Within r2SCAN+rVV10 with HSE06 band edges, S on Hg's site in MgHg2S3 (space group Cmc21) (in the growth that favours it most) (remark: further charges may be stable) is found to have a defect formation energy at the valence band maximum (q = +3) of 0.75 eV, a defect formation energy at the valence band maximum (q = +2) of 0.52 eV, a defect formation energy at the valence band maximum (q = +1) of 1.14 eV, a defect formation energy at the valence band maximum (q = 0) of 1.83 eV, a defect formation energy at the valence band maximum (q = -1) of 3.18 eV and a defect formation energy at the valence band maximum (q = -2) of 4.36 eV.

A self-trapped hole polaron in orthorhombic BaThBr6 (space group Pmma) was studied in r2SCAN+rVV10, where its polaron binding energy equals 0.44 eV, its height of the level above the top of the valence band equals 1.57 eV, its lattice deformation energy equals 1.13 eV and its activation energy for hopping equals 0.14 eV.

A Li-on-Ga substitution in wurtzite gallium(III) nitride was studied in DD-RSH-CAM, where its free-to-bound emission linewidth at 300 K (electron capture in charge state -1) equals 0.55 eV.

Within r2SCAN meta-GGA, the (101) surface plane of orthorhombic Sr2WO5 (space group Pnma) (outermost layer 2 O, subsurface Sr) is found to have a surface energy σ of 0.62 J/m².

Al on Si's site next to interstitial Fe in diamond cubic Si (space group Fd-3m) was studied in HSE06 hybrid DFT (remark: shallow levels aren't counted), where its most positive stable charge state equals 1 e and its most negative stable charge state equals 0 e.

Within HSE06 hybrid DFT, a Ga monovacancy adjacent to a H interstitial in beta-gallia (remark: v_Ga–H_i(+2) can rearrange into a lower defect; the host may rearrange around v_Ga–H_i(+2); v_Ga–H_i can rearrange into a lower defect; v_Ga(+2) can rearrange into a lower defect; the host may rearrange around v_Ga(+2); v_Ga can rearrange into a lower defect) is found to have an association energy (positive if bound) for Fermi level at the host's own trapped hole's level of 1.04 eV.

Within r2SCAN meta-GGA, the (100) surface plane of tetragonal Pd3Pt2Ag (space group P4/mmm) (outermost layer a half-occupied layer of Pd, subsurface Pt2Ag) is found to have a surface energy σ of 1.75 J/m².

The (10-11) surface plane of alpha-scandium (outermost layer Sc, subsurface Sc) was studied in r2SCAN meta-GGA, where its scalar surface stress ½ Tr f (positive if tensile) equals 0.4 N/m.

The (0001) surface plane of hexagonal Hf6NiSb2 (space group P-62m) (outermost layer Hf3Ni, subsurface Hf3Sb2) was studied in r2SCAN meta-GGA, where its WF equals 3.51 eV.

Within r2SCAN+rVV10 with HSE06 band edges, a Li interstitial in rhombohedral platinum(IV) sulfide (space group R-3m) (at the chemical potential limit most favorable to the defect) (remark: further charges may be stable) is found to have a defect formation energy at the valence band maximum (q = +1) of -0.80 eV.

The (001) surface of MoSi2-type Zr2Pd (space group I4/mmm) (ending in Zr over Zr) was studied in r2SCAN meta-GGA, where its WF equals 3.64 eV.

A Zn monovacancy in tetragonal dizinc titanate (on the 4a site, fractional coordinates 0, 0.24, 0) was studied in r2SCAN with HSE06 band edges, where its transition level ε(+3/+2) measured from the VBM equals 0.51 eV, its transition level ε(+3/+2) measured down from the CBM equals 3.65 eV, its transition level ε(+2/+1) measured from the VBM equals 0.79 eV and its transition level ε(+2/+1) measured down from the CBM equals 3.37 eV.

Within HSE06 hybrid DFT, vacancy-mediated Cu diffusion on the Zn sublattice in zinc-blende ZnS (space group F-43m) (charge state -3) (remark: The guest and the vacancy have formal charges of one sign, so they may repel, and be kept together only by the definition) is found to have a migration barrier for 3D diffusion of 1.19 eV and a highest saddle-point energy for solute jumps of 1.01 eV.

As on the Sb site in monoclinic Zn2Si2SbAs3 (space group C2) (at the chemical potential limit most favorable to the defect) was studied in r2SCAN with HSE06 band edges (remark: Its formation energy is below zero at every Fermi level, so either the crystal takes up this defect in bulk, or a competing phase that would limit it isn't listed), where its defect formation energy at mid-gap equals -0.22 eV.

Al on Hf's site in CuInHfS4 (space group Imma) was studied in r2SCAN with HSE06 band edges, where its transition level ε(0/-1) measured from the VBM equals 0.02 eV and its transition level ε(0/-1) measured down from the CBM equals 1.28 eV.

Within r2SCAN meta-GGA, a random solid solution of Sc0.5Lu0.5VO4 (space group I41/amd) is found to have a volume of 12.2 Å^3/atom.

Within HSE06 hybrid DFT, the (101) surface plane of chalcopyrite MgGeSb2 (outermost layer a half-occupied layer of Sb, subsurface Mg, from the bulk band edges) is found to have a VBM depth below vacuum of 4.53 eV.

Within r2SCAN meta-GGA, the (110) surface plane of tetragonal MgGaN (space group P4/nmm) (outermost layer MgGaN, subsurface MgGaN) is found to have a WF of 3.87 eV.

Within r2SCAN+rVV10, AuI (space group P42/ncm) is found to have a monolayer EA of 3.01 eV, an overall nucleus-to-nucleus thickness of the 2D sheet of 4.38 Å, a bulk interlayer spacing of 7.07 Å and a minimum interatomic separation between neighbouring layers of 4.07 Å.

Te on Cd's site in HgCdTe2 (space group Pmn21) (in the growth that favours it most) was studied in r2SCAN+rVV10 with HSE06 band edges, where its defect formation energy at the valence band maximum (q = +2) equals 1.04 eV, its defect formation energy at the valence band maximum (q = +1) equals 1.11 eV, its defect formation energy at the valence band maximum (q = 0) equals 1.27 eV, its defect formation energy at the valence band maximum (q = -1) equals 2.36 eV and its defect formation energy at the valence band maximum (q = -2) equals 2.93 eV.

Within HSE06 hybrid DFT, a Sn-on-Bi substitution in triclinic Bi3TaO7 (space group P-1) (Wyck. 2i, x/a = 0.27, y/b = 0.54, z/c = 0.87) is found to have a transition level ε(+1/-1) measured from the VBM of 1.47 eV and a transition level ε(+1/-1) measured down from the CBM of 2.25 eV.

Within r2SCAN+U, a neutral O monovacancy in layered double perovskite BaLaCo2O6 (oxygen-rich environment, lattice site 1d at (x, y, z) = (0.5, 0.5, 0.5)) is found to have an E_f of -0.01 eV.

Within r2SCAN+U, the (110) surface plane of tetragonal CsMnF4 (space group P4/n) (outermost layer F, subsurface F and CsMn, from the bulk band edges) is found to have a VBM depth below vacuum of 6.39 eV.

Within r2SCAN+rVV10, the (101) surface plane of tetragonal digallium pentatelluride (space group I4/m) (outermost layer Te, subsurface Ga, from the bulk band edges) is found to have an electron affinity (EA) of 4.19 eV.